Computed values

GGA-PBEsol predicts that In substituting for Al in UPtAl in P-62m (1 in 9) has an average DOS within approximately ±0.4 eV of the Fermi level of 1.858 states/eV per atom, a spin polarization ratio near the Fermi energy of 65.58 %, a net spin magnetization integrated over the cell of 17.92 Bohr magnetons and a largest local spin magnetic moment μ<sub>spin</sub> of 1.787 Bohr magnetons.
LDA (VWN) predicts that RhNiCu2Al4 in C2 has an average DOS within approximately ±0.4 eV of the Fermi level of 0.316 states/eV per atom.
rev-vdW-DF2 gives Ga substituting for Cu in Pd6AuCu2Sn3 in Pmmm (25% Ga) an average DOS within approximately ±0.4 eV of the Fermi level of 0.439 states/eV per atom.
GGA-PBEsol predicts that Sn<sub>In</sub> (next to 4 As) in In<sub>4</sub>AlN<sub>2</sub>As<sub>3</sub> in Cm (site fraction 1/12) has an average DOS within approximately ±0.4 eV of the Fermi level of 0.133 states/eV per atom.
OFR2 predicts that Au<sub>V</sub> in D022 VAl<sub>3</sub> in I4/mmm (x_Au = 20%) has an average DOS within approximately ±0.4 eV of the Fermi level of 0.382 states/eV per atom.
r²SCAN predicts that CoAu<sub>2</sub>In<sub>2</sub> in P3m1 has an average DOS within approximately ±0.4 eV of the Fermi level of 0.514 states/eV per atom, a spin polarization ratio near the Fermi energy of -39.41 % and a largest local spin magnetic moment μ<sub>spin</sub> of 1.734 Bohr magnetons.
HSE06 gives neutral Vac<sub>Ag</sub> in LaAg<sub>2</sub>Al<sub>3</sub> in P6/mmm (36 atoms/cell) an average DOS within approximately ±0.4 eV of the Fermi level of 0.267 states/eV per atom.
GGA-PBEsol predicts that Ag<sub>Zn</sub> (12-fold site) in BaZn<sub>6</sub>Si<sub>2</sub> in P4/mmm (site fraction 1/24) (remark: doubtful) has an average DOS within approximately ±0.4 eV of the Fermi level of 0.243 states/eV per atom.
r²SCAN+SOC predicts that ZrTa3Ga2 in Fmm2 has an average DOS within approximately ±0.4 eV of the Fermi level of 0.471 states/eV per atom.
SG4 gives Sb<sub>Bi</sub> in SrCuBi in P-6m2 (site fraction 1/8) an average DOS within approximately ±0.4 eV of the Fermi level of 0.289 states/eV per atom.
r²SCAN+rVV10 gives neutral Vac<sub>Ni</sub> (6-fold site) in CuCo<sub>3</sub>Ni<sub>2</sub>S<sub>8</sub> in R3m (28 atoms/cell) an average DOS within approximately ±0.4 eV of the Fermi level of 0.541 states/eV per atom.
AM05 predicts that CaLaPtSi in Pm has an average DOS within approximately ±0.4 eV of the Fermi level of 0.716 states/eV per atom.
r²SCAN predicts that As<sub>Ge</sub> (5-fold site) in La<sub>3</sub>Pd<sub>4</sub>Ge<sub>4</sub> in C2/m (site fraction 1/12) has an average DOS within approximately ±0.4 eV of the Fermi level of 0.608 states/eV per atom.
LDA predicts that epsilon-Ni<sub>3</sub>N has an average DOS within approximately ±0.4 eV of the Fermi level of 0.729 states/eV per atom.
vdW-DF-cx predicts that Sc<sub>W</sub> (site 1 of 2) in NbW<sub>2</sub>MoTe<sub>8</sub> in P3m1 (site fraction 1/6) has an average DOS within approximately ±0.4 eV of the Fermi level of 0.459 states/eV per atom.
HSE12s predicts that Al<sub>Ti</sub> in anti-CdI2-type Ti<sub>2</sub>O (site fraction 1/18) has an average DOS within approximately ±0.4 eV of the Fermi level of 0.235 states/eV per atom.
r²SCAN gives Ba<sub>4</sub>IrCuZn<sub>2</sub> in P-6m2 an average DOS within approximately ±0.4 eV of the Fermi level of 0.758 states/eV per atom.
HSE06 gives B<sub>N</sub> (site 2 of 3) in Hf<sub>5</sub>TiC<sub>3</sub>N<sub>3</sub> in P3m1 (site fraction 1/9) an average DOS within approximately ±0.4 eV of the Fermi level of 0.186 states/eV per atom.
HSE06 gives W<sub>2</sub>MoSi<sub>5</sub>C<sub>8</sub> in R3m an average DOS within approximately ±0.4 eV of the Fermi level of 0.230 states/eV per atom.
HSE06 gives neutral Zn<sub>Ga</sub> (site 1 of 5) in Ca<sub>2</sub>ZnGa<sub>7</sub> in P-4m2 (30 atoms/cell) an average DOS within approximately ±0.4 eV of the Fermi level of 0.209 states/eV per atom.
optB88-vdW gives La<sub>Ti</sub> in MoSi2-type Ti<sub>2</sub>Pd in I4/mmm (x_La = 10%) an average DOS within approximately ±0.4 eV of the Fermi level of 0.953 states/eV per atom.
GGA-PBEsol predicts that SrIr<sub>2</sub>B<sub>2</sub> in Fddd has an average DOS within approximately ±0.4 eV of the Fermi level of 0.193 states/eV per atom.
GGA-PBEsol gives neutral N<sub>i</sub> in Mg<sub>2</sub>AuAg in P4/mmm (32 atoms/cell) an average DOS within approximately ±0.4 eV of the Fermi level of 0.289 states/eV per atom.
r²SCAN gives La7Bi3N2 in I4/mmm an average DOS within approximately ±0.4 eV of the Fermi level of 0.759 states/eV per atom.
r²SCAN predicts that neutral Vac<sub>Al</sub> (site 2 of 3) in TiCo<sub>3</sub>Al<sub>2</sub> in Cmmm (36 atoms/cell) (remark: doubtful) has an average DOS within approximately ±0.4 eV of the Fermi level of 0.384 states/eV per atom, a spin polarization ratio near the Fermi energy of 41.08 %, a net spin magnetization integrated over the cell of 4.267 Bohr magnetons and a largest local spin magnetic moment μ<sub>spin</sub> of 0.918 Bohr magnetons.
BEEF-vdW predicts that Mo<sub>Sc</sub> (11-fold site) in Sc<sub>4</sub>TeSe in P2<sub>1</sub>/m (site fraction 1/16) has an average DOS within approximately ±0.4 eV of the Fermi level of 0.918 states/eV per atom.
GGA-PBEsol predicts that Sc3Pd12Al in P4/mmm has an average DOS within approximately ±0.4 eV of the Fermi level of 0.697 states/eV per atom.
r²SCAN+rVV10 predicts that neutral Al<sub>Cr</sub> in CrFe<sub>2</sub>Al in P4/mmm (32 atoms/cell) (remark: doubtful: the cells may be in different spin or electronic states, so their differences needn't come from the stated change) has an average DOS within approximately ±0.4 eV of the Fermi level of 0.624 states/eV per atom, a spin polarization ratio near the Fermi energy of 56.06 %, a net spin magnetization integrated over the cell of 5.984 Bohr magnetons and a largest local spin magnetic moment μ<sub>spin</sub> of 0.904 Bohr magnetons.
r²SCAN predicts that Cd<sub>Ga</sub> (5-fold site) in CaNiGa<sub>6</sub> in P4/mmm (site fraction 1/24) (remark: doubtful: the average over energy may be far from the value at the Fermi level itself, and can even change the other way) has an average DOS within approximately ±0.4 eV of the Fermi level of 0.265 states/eV per atom.
SOGGA predicts that PdNi<sub>4</sub>AlP in P4/mmm has an average DOS within approximately ±0.4 eV of the Fermi level of 0.295 states/eV per atom.
rMS-RPBEl gives Au<sub>Pt</sub> (next to 6 Y) in Y<sub>6</sub>Pt<sub>13</sub>Ga<sub>4</sub> in Im-3m (site fraction 1/26) an average DOS within approximately ±0.4 eV of the Fermi level of 0.377 states/eV per atom.
HISS gives neutral Vac<sub>Y</sub> (next to 2 Ga, 6 Rh and 6 Y) in Y<sub>6</sub>Rh<sub>5</sub>Ga in C2/m (24 atoms/cell) an average DOS within approximately ±0.4 eV of the Fermi level of 0.468 states/eV per atom.